Task: estimate the r2SCAN meta-GGA result for the (001) surface of KInP2O7 (P21/c) (ending in half a plane of O over O).
Answer: outer atoms move out from slab middle (O) 0.04 Å

Q: What does r²SCAN+rVV10 with HSE06 band edges give for N_S in SbPS₄ (P1̄, #2) (on the 2i (0.45, 0.08, 0.7) site) (remark: further charges may be stable)?
A: The transition level above valence band (0/-1) is 0.61 eV and the transition level below conduction band (0/-1) is 2.13 eV.